When Ti$_5$TaC$_6$ [C2/m] is calculated with r²SCAN, the Ti 3d electron count per atom (filled states) is 2.7, the Ta 5d electron count per atom (filled states) is 3.7, the C 2p electron count per atom (filled states) is 3.4 and the E$_F$-referenced center of mass of the occupied C 2p partial DOS is -3.57 eV.